{"formula": "silicon dangling bond back-bonded to three silicon atoms near the interface of HfSiO₄ with Si(001)", "case": "0.7 Å deep in Si, interface 1, top HfSiO₄/Si(001) interface", "xc": "r²SCAN", "remark": "one site in one model; shallow levels aren't counted", "ground-state charge state in the p-type limit (EF at the Si VBM) [e]": 0.00, "stable defect charge at the n-type limit of the Si gap (EF = E_CBM) [e]": -1}
{"formula": "interstitial H near the Si₃N₄/Si(001) interface", "case": "site in a-Si₃N₄ at 4.3 Å from interface no. 2, bound to 1 N in the +1 state and to 1 Si in the -1 state", "xc": "HISS", "remark": "one site in one model; shallow levels aren't counted", "ground-state charge state in the p-type limit (EF at the Si VBM) [e]": 1, "stable defect charge at the n-type limit of the Si gap (EF = E_CBM) [e]": -1}